First-principles data

[vdW-DF2] CsCl-type HoRh (remark: 4f moments left out): magnetic moment = 0.00 μB per atom